Computed values

Calculations on defect chalcopyrite mercury selenogallate (-3% biaxial strain in the (110) plane) with r2SCAN yield a conduction-band effective mass of 0.14 m₀.

Calculations on Al$_5$BN$_6$ in R3 with r2SCAN+rVV10 yield a conduction-band effective mass of 0.35 m₀.

Calculations on ScInAlN$_3$ in I4mm with PBE (remark: doubtful) yield a conduction-band effective mass of 0.32 m₀.

Calculations on Hf$_3$ZrO$_8$ in P-1 with PBE yield a conduction-band effective mass of 0.91 m₀.

Calculations on La$_4$CuAlO$_8$ in C2/m (+1.2% biaxial strain in the (010) plane) with PBE+U (remark: doubtful) yield a conduction-band effective mass of 1.71 m₀.

With AM05, we obtain for Pb$_5$STe$_4$ in I4/mmm (+2% biaxial strain in the (001) plane) a conduction-band effective mass of 0.19 m₀.

With PBE, we obtain for In$_2$GaAlSe$_6$ in Cm a conduction-band effective mass of 0.25 m₀.

Calculations on LuScSi$_2$Se$_7$ in C2 (at 8 GPa) with TPSS yield a conduction-band effective mass of 0.44 m₀.

With GLLB-SC, we obtain for Be$_4$I$_5$Br$_3$ in P1 (-1.5% biaxial strain in the (001) plane, other dimensions held) a conduction-band effective mass of 0.86 m₀.

Calculations on Mg$_3$Cd$_5$Te$_8$ in Amm2 (Amm2 order with 54% unlike pairs) with GLLB-SC yield a conduction-band effective mass of 0.14 m₀.

Calculations on PbCdSSe in P63mc with PBEsol yield a conduction-band effective mass of 0.29 m₀.

Calculations on Sn$_2$GeSe$_6$ in P-31m with r2SCAN+D3(BJ) yield a conduction-band effective mass of 0.33 m₀.

Calculations on B2NP in P-6m2 (at 1 GPa) with PBE+D3 yield a conduction-band effective mass of 0.10 m₀.

With r2SCAN, we obtain for In$_3$AlB$_2$N$_6$ in Cm (at 2.5 GPa) a conduction-band effective mass of 0.24 m₀.

With PBE, we obtain for Cu$_2$InScO$_4$ in P-3m1 (+1.5% biaxial strain in the (11-20) plane) a conduction-band effective mass of 0.47 m₀.

With r2SCAN, we obtain for AlB3N2As2 in Pmm2 (at 6 GPa) a conduction-band effective mass of 0.40 m₀.